Calculated properties

compound  symmetry  case  theory  remark  result  measured
hafnium titanium vanadium nitride (Hf2TiVN4)  Cmmm  ε_biax = +2% in the (001) plane  RPBE  -  net magnetic moment μ 0.1 μB per atom  -
indium gallium aluminum phosphide (In2GaAlP4)  I-4  ε_biax = -2% in the (100) plane  PBEsol  -  hole effective mass m_h* harmonically averaged over directions 0.226 m_e; elastic strain energy 6.535 meV/atom; avg. in-plane stress (+ = tension) -2.326 GPa  -
Bi2P2Te3  R-3m  using the Bi2P2Se3 cell parameters  PBEsol  -  electronic DOS in a window of about ±0.2 eV centered on the Fermi energy 0.518 states/eV per atom  -
titanium chromium nitride (TiCrN)  P3m1  -  WC  doubtful: it includes the strain energy of another functional's geometry  enthalpy of formation -1.0 eV/atom  -
Ni21Pb2C6  Fm-3m  -  PBE  -  average volume per atom 10 Å^3/atom  -
lithium tantalum oxide (LiTaO3)  Cmcm  ε_biax = -1% in the (100) plane  HSE06  -  calculated lowest direct band-gap energy E_dir 5.391 eV  unstrained LiTaO3 (R3c): smallest direct gap = 4.9 eV (298 K)
Zr3NbO8  R-3m  -  revPBE  -  enthalpy of formation -3.1 eV/atom  -
ordered ReS0.5Se1.5  P3m1  -  PET-OMAD-S (machine-learned potential)  doubtful: it includes the strain energy of another functional's geometry  enthalpy of formation -0.2 eV/atom  -